compound & symmetry & system & method & remark & result \\
\hline
gaseous RhH2F & - & name: fluorodihydridorhodium & ωB97X-D3(BJ) & a species has a lower, rearranged form & harmonic vibrational frequency of mode 1 of 6 (ascending order) 588 cm^-1; harmonic vibrational frequency of mode 2 of 6 (ascending order) 599 cm^-1; harmonic vibrational frequency of mode 3 of 6 (ascending order) 658 cm^-1; harmonic vibrational frequency of mode 4 of 6 (ascending order) 767 cm^-1; harmonic vibrational frequency of mode 5 of 6 (ascending order) 2314 cm^-1; harmonic vibrational frequency of mode 6 of 6 (ascending order) 2367 cm^-1 \\
low quartz (silica) & - & C_O–H_i complex, charge -1, C1 symmetry, local vibrational mode: the highest of 2, mainly a stretch of C-H & RPBE at r2SCAN's lattice & - & harmonic vibrational frequency 3156 cm^-1 \\
Si(111), with one H on each top Si atom & - & band of the rock of CH3 bonded to Si (mixed with the antisymmetric Si-C stretch of CH3 bonded to Si; the 2nd highest in wavenumber of 3 such; 2 modes per cell) at the reacting site after the step Si-H* + SiMe3(NMe2) → Si-SiMe3* + HNMe2, 1.2 nm² cell & r2SCAN+rVV10 & the product may have lower forms & intensity-weighted mean harmonic frequency 745 cm^-1 \\
β-Si3N4(0001) (NH2: 6.0 nm⁻², NH: 6.0 nm⁻²) & - & band of the symmetric N-H stretch of weakly hydrogen-bonded NH2 bonded to Si (7 modes per cell) at the reacting site before the step N-H* + MoCl5 → N-MoCl4* + HCl, cell area 1.5 nm² & rev-vdW-DF2 & such values missed their lab check in r2SCAN+rVV10 & intensity-weighted mean harmonic frequency 3392 cm^-1 \\
hydroxylated α-Al2O3(0001), with 15.3 bridging OH per nm² & - & band of the O-H stretch of hydrogen-bonded OH bonded to two Al (one mode per cell) at the reacting site before the step O-H* + O-HfCl3* → (O)2HfCl2* + HCl (earlier: HfCl4 binds at O-H and loses Cl as HCl), 1.4 nm² cell & PBEsol & such values missed their lab check in r2SCAN+rVV10 & harmonic frequency 3418 cm^-1 \\
2H-tungsten diselenide & - & H_i center, 2H polytype, at the measured lattice, charge +1, D3h symmetry, local vibrational mode: the 2nd highest of 2 & HSE06 & - & harmonic vibrational frequency 774 cm^-1 \\
otherwise H-covered Ge(001)-2×1 & - & band of the antisymmetric deformation of SiH3 bonded to Ge (4 modes per cell) at the reacting site after the step Si2H6(g) → SiH3* + SiH3* (at the two atoms of one dimer (bare Ge and bare Ge)), 2.6 nm² cell & PBEsol & the product may have lower forms & intensity-weighted mean harmonic frequency 885 cm^-1 \\
4H-silicon carbide & P6_3mc, no. 186 & C_Si–Ge_Si complex, 4H polytype, charge 0, Cs symmetry, local vibrational mode: the 3rd highest of 4, in a phonon gap & PBEsol at r2SCAN's lattice & its lab check passed, but had no case like this & harmonic vibrational frequency 706 cm^-1 \\
AlN(10-10), with one NH2 on each top Al and one H on each top N & - & band of the rock of NH2 bonded to Al (mixed with the Al-N stretch of NH2 bonded to Al; motion of the slab's own bonds; 7 modes per cell) at the reacting site before the step N-H* + HfCl4 → N-HfCl3* + HCl, 0.9 nm² cell & rev-vdW-DF2 & - & intensity-weighted mean harmonic frequency 730 cm^-1 \\
gaseous CClBr2⁻ & - & singlet, anion of: dibromochloromethyl radical & ωB97X-D3(BJ) & - & harmonic vibrational frequency of mode 1 of 6 (ascending order) 149 cm^-1; harmonic vibrational frequency of mode 2 of 6 (ascending order) 180 cm^-1; harmonic vibrational frequency of mode 3 of 6 (ascending order) 245 cm^-1; harmonic vibrational frequency of mode 4 of 6 (ascending order) 495 cm^-1; harmonic vibrational frequency of mode 5 of 6 (ascending order) 511 cm^-1; harmonic vibrational frequency of mode 6 of 6 (ascending order) 584 cm^-1 \\
InGaZnO4 & P2/m & N on O's site next to a vacancy of In, Ga and Zn ordered in rows, charge +4, C1 symmetry, local vibrational mode: the highest of 5 & r2SCAN & its lab check passed, but had no case like this; the structure may be metastable in r2SCAN & harmonic vibrational frequency 1494 cm^-1; harmonic wavenumber after ¹⁴N → ¹⁵N isotopic substitution at the defect N atom 1459 cm^-1; harmonic vibrational frequency with ¹⁸O substituted for ¹⁶O at an O site 1.23 Å from the defect N atom 1478 cm^-1 \\
wurtzite gallium nitride & P6_3mc, no. 186 & O_N–H_i complex, charge 0, Cs symmetry, local vibrational mode: the highest of 4 & HSE06 at r2SCAN's lattice & - & harmonic vibrational frequency 1791 cm^-1 \\
hydroxylated monoclinic HfO2(-111), with 2.3 terminal OH and 2.3 bridging OH per nm² & - & band of the skeletal bend at Hf bonded to seven O (mixed with the skeletal bend at Mo bonded to Cl and four O; 3 modes per cell) at the reacting site after the step O-H* + MoO2Cl2 → O-MoO2Cl* + HCl, 1.3 nm² cell & PBEsol & such values missed their lab check in r2SCAN+rVV10; the product may have lower forms; less sure, as it couples to atoms that were held & intensity-weighted mean harmonic frequency 505 cm^-1 \\
clean Ru(0001) surface & - & band of the Mo-O stretch of O bonded to Mo and Ru (one mode per cell) at the reacting site after the step MoO2Cl2 → MoOCl2* + O*, cell area 1.0 nm² & r2SCAN+rVV10 & such values missed their lab check in r2SCAN+rVV10; the product may have lower forms & harmonic frequency 801 cm^-1 \\
gaseous IrOBr2⁻ & - & triplet, anion of: dibromooxoiridium & ωB97X-D3(BJ) & - & harmonic vibrational frequency of mode 1 of 6 (ascending order) 68 cm^-1; harmonic vibrational frequency of mode 2 of 6 (ascending order) 96 cm^-1; harmonic vibrational frequency of mode 3 of 6 (ascending order) 101 cm^-1; harmonic vibrational frequency of mode 4 of 6 (ascending order) 213 cm^-1; harmonic vibrational frequency of mode 5 of 6 (ascending order) 237 cm^-1; harmonic vibrational frequency of mode 6 of 6 (ascending order) 981 cm^-1 \\
clean Si0.25Ge0.75(001)-2×1 & - & band of the Si-H stretch of SiH bonded to two Ge and Si (one mode per cell) at the reacting site after the step Si2H6(g) → Si2H5* + H* (at the two atoms of one dimer (bare Si and bare Si)), cell area 2.5 nm² & r2SCAN+rVV10 & the product may have lower forms & harmonic frequency 2152 cm^-1; ν_anh (Morse estimate) 2072 cm^-1; harmonic frequency of the deuterated isotopologue (D replacing H) 1548 cm^-1 \\
H-covered In0.5Ga0.5P(001)-2×2 & - & band of the bend of PH bonded to Ga, In and P (the lower in wavenumber of 2 such; one mode per cell) at the reacting site before the step PH3(g) + H* → PH2* + H2(g) (at a surface P atom; with one H on each dimer), cell area 1.3 nm² & PBEsol & - & harmonic frequency 565 cm^-1 \\
gaseous ScHCl2⁺ & - & doublet, rearranged, cation of: dichlorohydridoscandium & ωB97X-D3(BJ) & - & harmonic vibrational frequency of mode 1 of 6 (ascending order) 62 cm^-1; harmonic vibrational frequency of mode 2 of 6 (ascending order) 188 cm^-1; harmonic vibrational frequency of mode 3 of 6 (ascending order) 241 cm^-1; harmonic vibrational frequency of mode 4 of 6 (ascending order) 442 cm^-1; harmonic vibrational frequency of mode 5 of 6 (ascending order) 497 cm^-1; harmonic vibrational frequency of mode 6 of 6 (ascending order) 2896 cm^-1 \\
Si0.5Ge0.5(100), with OH on each dimer's Si and H on its Ge, on alternate sides of the row & - & band of the Ge-H stretch of GeH bonded to two Ge and Si (mixed with the Ge-H stretch of GeH bonded to Ge and two Si; one mode per cell), cell area 1.2 nm² & rev-vdW-DF2 & one random arrangement of the alloy & harmonic frequency 1965 cm^-1 \\
hydroxylated (111) surface of bixbyite In2O3 with a bridging OH density of 3.4 nm⁻² & - & band of the bend of OH bonded to two In (3 modes per cell), cell area 1.8 nm² & PBEsol & such values missed their lab check in r2SCAN+rVV10 & intensity-weighted mean harmonic frequency 748 cm^-1 \\
zircon-type hafnium silicate & - & V_O–H_i complex, charge +1, Cs symmetry, local vibrational mode: the 2nd highest of 2, a bend or wag of H across its bond to Si, in a phonon gap & PBEsol at r2SCAN's lattice & its lab check passed, but had no case like this; the H fills the vacancy & harmonic vibrational frequency 708 cm^-1 \\